Calculated properties

r2SCAN predicts that Ga42Pd20Ho8H in P1, triclinic (without spin polarization) (remark: 4f levels left out) has a calculated electronic band gap of 0.0 eV. HSE06 gives GaFeTeO6 in P-31c, trigonal a calculated electronic band gap of 3.5 eV. r2SCAN+rVV10 gives Re4InC14O14I3 in C2/c, monoclinic a calculated electronic band gap of 2.0 eV. HSE06 gives MgNa6O4 in P63mc, hexagonal a calculated electronic band gap of 3.8 eV. G0W0 with spin-orbit coupling gives sodium tetrachloroindate in C2/m, monoclinic a calculated electronic band gap of 6.0 eV. HSE06 gives Bi14WO24 in P1 a calculated electronic band gap of 3.8 eV. HSE06 predicts that K2NpO4 in I4/mmm has a calculated electronic band gap of 3.6 eV. HSE06 gives Au4CdGe2S7 in Cc, monoclinic a calculated electronic band gap of 2.1 eV. r2SCAN predicts that Pt3MnB in Pm-3m, cubic has a calculated electronic band gap of 0.0 eV. r2SCAN predicts that NiMgSc in P-62m, hexagonal has a calculated electronic band gap of 0.0 eV. DD-r2SCANH with spin-orbit coupling gives chalcopyrite magnesium germanium phosphide a calculated electronic band gap of 2.3 eV. Measurements on MgGeP2 (sphalerite, F-43m) find a band gap of 2.0 eV. DD-r2SCANH with spin-orbit coupling predicts that As16S17 in P1 has a calculated electronic band gap of 3.0 eV.